Ni in Fm-3m, free-standing 1 nm thick (111) film, 5 atomic layers, 300 K, current along [10-1]
functional: r²SCAN on rescaled PBEsol geometries
remark: not checked against measurements
ballistic conductance per width: 19.4 G₀/nm
ballistic conductance per cross-sectional area: 1.50 ×10¹⁵ S/m²
ratio to the bulk's ballistic conductance per area: 0.883
ratio to the bulk's conductivity (at the same constant relaxation time): 0.954
share of the ballistic conductance in the majority spin channel: 39 %

bare AlN(10-10), surface Al atom (bonded to 3 N, and to N of the adsorbate; level with the adsorbate-free surface's top heavy atom) beside intact adsorbed SiH3(NiPr2), coverage 1.08 per nm²
functional: HSE06 ΔSCF on r²SCAN+rVV10 geometries
remark: its lab check passed, but had no case like this; at best metastable, as a reacted form is lower
core-level Al 2p3/2 binding-energy shift (relative to the substrate's own line): 0.59 eV